{"formula": "Hf5TiFe4Ni2", "sg": "I4/mmm, No. 139", "xc": "LDA", "density of states within about 0.4 eV of the Fermi level [states/eV per atom]": 0.799}
{"formula": "SnGe2Sb2Te6", "sg": "R3m, No. 160", "case": "at a pressure of 6 GPa", "xc": "LDA", "density of states within about 0.4 eV of the Fermi level [states/eV per atom]": 0.294}
{"formula": "Ba4CuPdO6", "sg": "C2/m, No. 12", "xc": "PBEsol", "density of states within about 0.4 eV of the Fermi level [states/eV per atom]": 0.308, "shear modulus (Hill average) [GPa]": 43.89, "Young's modulus (Hill average) [GPa]": 114.2, "Poisson's ratio (Hill average)": 0.301, "longitudinal speed of sound in a polycrystal [km/s]": 4.781, "transverse speed of sound in a polycrystal [km/s]": 2.553}
{"formula": "TiMo3Si2C6", "sg": "P3m1, No. 156", "case": "+0.75% uniaxial deformation along [0001]", "xc": "HSE06", "density of states within about 0.4 eV of the Fermi level [states/eV per atom]": 0.304, "energy relative to the unstrained cell [meV/atom]": 0.708, "uniaxial stress, positive in tension [GPa]": 2.430}
{"formula": "CuNi3", "sg": "Fmmm, No. 69", "xc": "r2SCAN", "density of states within about 0.4 eV of the Fermi level [states/eV per atom]": 0.960, "spin polarisation near the Fermi level [%]": -66.99, "highest zone-centre vibration of the computed cell [cm⁻¹]": 300.2, "largest spin moment on one atom [μB]": 0.743}
{"formula": "V3Mo2", "sg": "Fmmm, No. 69", "xc": "PBEsol", "density of states within about 0.4 eV of the Fermi level [states/eV per atom]": 1.036, "highest zone-centre vibration of the computed cell [cm⁻¹]": 295.7}
{"formula": "SnSiGe2S4Se4", "sg": "C2/m, No. 12", "xc": "rVV10", "density of states within about 0.4 eV of the Fermi level [states/eV per atom]": 0.232, "highest zone-centre vibration of the computed cell [cm⁻¹]": 423.8, "energy of mixing from SnGeS2Se2 and SiGeS2Se2 in the P-3m1 structure [meV/atom]": 8.177}
{"formula": "MoCo4Rh2Ga", "sg": "P4/mmm, No. 123", "xc": "PBEsol+SOC", "density of states within about 0.4 eV of the Fermi level [states/eV per atom]": 1.163}
{"formula": "FePd4Au", "sg": "Pmmm, No. 47", "xc": "AM05", "density of states within about 0.4 eV of the Fermi level [states/eV per atom]": 0.925, "spin polarisation near the Fermi level [%]": -28.02, "largest spin moment on one atom [μB]": 3.278}
{"formula": "V3MoW", "sg": "Cmcm", "xc": "vdW-DF-cx", "density of states within about 0.4 eV of the Fermi level [states/eV per atom]": 1.062}
{"formula": "MnP-type ZrTe", "sg": "Pnma", "xc": "r²SCAN+SOC", "density of states within about 0.4 eV of the Fermi level [states/eV per atom]": 0.443}
{"formula": "Ag2InSnSb2", "sg": "Cm", "xc": "PBEsol", "remark": "doubtful: the k-mesh, or the interpolation on it, may be too coarse", "density of states within about 0.4 eV of the Fermi level [states/eV per atom]": 0.401, "highest zone-centre vibration of the computed cell [cm⁻¹]": 158.7}